DFT results

At the DD-PBE0 on HSE06 geometries level, Pt_{Si} in diamond cubic silicon (charge +1, spin 1/2, about C3v symmetry, nucleus: Pt with 4 Si at 2.36 to 2.37 Å, part of the defect, 2.37 Å from the atom with the most spin) (remark: transition-metal guests' couplings missed their lab check; the orbital term is left out, and may be large) shows an axial component (A∥ − A_iso)/2 of the ¹⁹⁵Pt hyperfine tensor of 254 MHz.
At the HSE06 hybrid DFT level, Pt_{Zn} in wurtzite zinc oxide (charge +2, spin 1, about C3v symmetry, nucleus: Pt with 5 O at 2.00 to 2.03 Å, part of the defect and with the most spin) (remark: transition-metal guests' couplings missed their lab check; the ground state is unsure; the orbital term is left out, and may be large) shows an axial component (A∥ − A_iso)/2 of the ¹⁹⁵Pt hyperfine tensor of -277 MHz.